Simulation summary

## Rb5ScO4 in Pmmn
DFT (r2SCAN) results
conduction-band effective mass along a: 0.50 m0
m_e*[010]: 0.53 m0
electron effective mass along the c axis: 0.56 m0

## Sc2VO5 in C2
r2SCAN+U results
m_e*[010]: 45 m0

## CaFe4Si6 in I-42m
DFT (r2SCAN) results
effective mass of electrons in the (001) plane: 2.8 m0
electron effective mass along the c axis: 1.3 m0

## PmTb3S6 in P21/m
DFT (r2SCAN) results
m_e*[010]: 0.43 m0
electron effective mass at 2° from the normal to the ab plane: 0.93 m0
electron m* at 2° relative to the a axis: 1.8 m0

## Fr2PuCl6 in P-3m1
r2SCAN+rVV10 results
electron effective mass along the c axis: 17 m0

## C18H10Cl2N2O in P-1
r2SCAN+rVV10 results
electron effective mass at 16° from the normal to the ab plane: 3.4 m0
effective mass of electrons at an angle of 19° to [110]: 11 m0

## Li4CoCr3O8 in P2/m
r2SCAN+U results
m_e*[010]: 2.0 m0
m_e* at 16° from the (100) plane normal: 7.0 m0
electron m* at 16° relative to the c axis: 11 m0

## AuIrSe2 in R-3m
DFT (r2SCAN) results
effective mass of electrons in the (001) plane: 0.36 m0
electron effective mass along the c axis: 0.25 m0

## Ac2SeF4 in R-3m
DFT (r2SCAN) results
effective mass of electrons in the (001) plane: 0.56 m0
electron effective mass along the c axis: 0.70 m0

## Rb2MnCl4 in I4/mmm
r2SCAN+U+rVV10 results
effective mass of electrons in the (001) plane: 3.8 m0
electron effective mass along the c axis: 43 m0

## Li2AgCuBr4 in Pmn21
r2SCAN+rVV10 results
conduction-band effective mass along a: 0.31 m0
electron effective mass along the c axis: 0.33 m0
m_e*[010]: 0.36 m0

## KPu(SO4)2 in P-1
DFT (r2SCAN) results
effective mass of electrons at an angle of 27° to [1−1−1]: 39 m0